Computed values

Within r²SCAN+rVV10, cubic Laves phase LaOs2(111) surface is found to have a surface energy of 1.67 J/m2.

Within r2SCAN, the (301) surface of Mg3Si2 [P4/mbm] is found to have a surface energy of 0.89 J/m2.

Within r2SCAN, orthorhombic Mg2 Ni3 Pt1(010) surface [Cmcm, #63] is found to have a surface energy of 1.61 J/m2.

The (110) surface of CaCu9In2 [P4/mbm] was studied in r2SCAN, where its surface energy equals 1.36 J/m2.